Calculated properties

| Formula | Symmetry | System | Theory | Longitudinal acoustic velocity (polycrystalline average) [km s⁻¹] | Transverse wave speed cT in a polycrystalline solid [km s⁻¹] | Debye temperature from elastic wave velocities [K] |
|---|---|---|---|---|---|---|
| L12 SnPd₃ | - | - | MACE-MPA-0 (machine-learned potential) | 4.527 | 2.278 | 297.6 |
| antiperovskite La₃InC | - | - | MACE-MPA-0 (machine-learned potential) | 3.712 | 2.110 | 230.7 |
| infinite-layer CaFeO₂ | P4/mmm | lattice parameters set to CaCuO₂ values | WC | 6.952 | 4.155 | 604.4 |
| cubic Mo₃Al | Fm3̄m | - | EAM (force field) | 5.818 | 3.057 | 401.8 |